First-principles data

We ran r²SCAN on Ba₃LaB₂₄ (P4/mmm, tetragonal) and found that its number of 5p electrons per barium atom in filled states is 5.9, its Ba 5p-band center vs. EF (occupied states) is -12.80 eV, its number of 5d electrons per lanthanum atom in filled states is 1.6, its La 5d-band center vs. EF (occupied states) is -4.51 eV, its number of 4f electrons per lanthanum atom in filled states is 0.2 and its La 4f-band center vs. EF (occupied states) is -2.89 eV. When La₇Te (Cmcm, orthorhombic) is calculated with r²SCAN, the E_f is -0.42 eV per atom.